Q: What does DFT (r2SCAN) give for AgRhS2 (space group R3m)?
A: The electron eff. mass (ab plane) is 0.32 m_0 and the m_e* along c is 0.30 m_0.